amorphous Si3N4 with 4.3 NH2 and 4.3 NH per 100 Å² of surface, full inhibitor layer of dichlorodimethylsilane (bound by SiMe2Cl2 + H* → SiC2H6Cl* + HCl), 2.6 molecules per nm² in a 1.16 nm² surface cell by r2SCAN+rVV10 (remark: one patch of a glass that a learned potential made; the slab has a lower form) -> diameter of the widest opening once the most weakly held molecule is removed 4.8 Å, fraction of the surface covered by the molecules' van der Waals spheres 0.76, diameter of the widest opening 4.3 Å, mean height of the molecules' top atoms above the surface 3.3 Å